Calculated properties

## hydroxyl-covered monoclinic HfO2(001) with a bridging OH density of 7.6 × 10¹⁴ cm⁻², S atom (bonded to H and C, and to Hf of the surface; accepting an H bond from O) of intact adsorbed EtSH, adsorbed at a surface density of 0.95 × 10¹⁴ per cm²
PBEsol ΔSCF on r2SCAN+rVV10 geometries results
remark: not checked against measurements
core-level S 2p3/2 binding-energy shift (relative to S bonded to H and C in gaseous EtSH): -0.25 eV

## α-cristobalite SiO2 (101) with silanol number α_OH = 4.9 nm⁻² (single silanols), S atom (in a molecule with no bond to the surface; bonded to 2 C; accepting an H bond from O) of intact adsorbed Et2S, adsorbed at a surface density of 0.61 × 10¹⁴ per cm²
HSE06 ΔSCF on r2SCAN+rVV10 geometries results
remark: not checked against measurements
core-level S 2p3/2 binding-energy shift (relative to S bonded to 2 C in gaseous Et2S): 0.06 eV